DFT results

LaRuCN [Pmmm] by r2SCAN+rVV10 => volume per atom 14 A^3/atom
Mg2Pd4SnSi [P4/mmm] by r2SCAN meta-GGA => volume per atom 16 A^3/atom
NbS2BrCl [Cm] by r2SCAN+D4 => minimum directional electron effective mass 0.57 mₑ, maximum directional electron effective mass 18.3 mₑ, electron DOS mass 2.65 mₑ, energy separation to the next conduction band at the CBM 0.42 eV, smallest splitting between the lowest and next conduction bands near the conduction band minimum 0.28 eV, mh* along the lightest direction 0.52 mₑ
rock-salt NbC [Fm-3m] by r2SCAN, for the best-conducting or the mean polarisation (remark: above a zero of ε1 at 2.15 eV that is too damped to count) => lowest plasmon energy for the electric field along the most conductive direction or averaged over directions 17.87 eV
NaLiAl2Te4 [I-4], carriers: holes by PBEsol, with the gap widened to HSE06's => ε∞ (scissor-corrected to the HSE06 gap) 5.3, static dielectric constant ε0 with a scissor correction to the HSE06 gap 7.7
CaSn2S3 [P-3m1] by HSE06 hybrid DFT => calculated minimum direct band gap 0.89 eV
LiScBe2Ge2 [P6_3/mmc] by r2SCAN meta-GGA => volume per atom 14 A^3/atom
Na3LiF4 [R-3m] by r2SCAN meta-GGA => E_f -3.0 eV/atom
K3H [P-3m1] by DFT (PBEsol) => intrinsic resistivity at 300 K 11 μΩ cm
Li2La3O6 [Fmmm] by r2SCAN meta-GGA (remark: the magnetic order is undecided) => maximum magnetic moment on an individual atom 0.23 Bohr magnetons, μ_0M_s 0.00 T, magnitude of the spin polarisation P at the Fermi energy 0.0 %, energy gain of the FM state over the most stable alternative spin configuration -2 meV per magnetic atom
BaIn2O4 [Fd-3m], gap: G0W0 by the Bethe-Salpeter equation (on r2SCAN's bands, from G0W0's gap) => calculated first bright exciton energy (based on the G0W0 gap) 3.61 eV
LiHg2S2I [Cmc2_1] by HSE06 hybrid DFT => calculated bandgap 1.9 eV
grattarolaite (Fe3O3(PO4)) by r2SCAN+U => calculated minimum direct band gap 2.76 eV
YPd5P [P4/mmm] by phonons alone in PBEsol, at 300 K => electron MFP at 300 K 14.4 nm
CuGaI4 [I-4] by r2SCAN+rVV10 => lowest zone-center optical phonon frequency 45 1/cm, highest Γ-point phonon frequency including LO–TO splitting 226 1/cm
SrO [P63/mmc] by a calculation of effective masses (r2SCAN on HSE06's structure, without spin-orbit coupling) => mh* along the lightest direction 0.47 mₑ, effective hole mass mh* along the direction of largest mass 3.91 mₑ, VB1–VB2 splitting at the VBM 0.29 eV, smallest splitting between the lowest and next conduction bands near the conduction band minimum 3.59 eV, minimum energy spacing between the highest and second-highest valence bands near the band edge 0.20 eV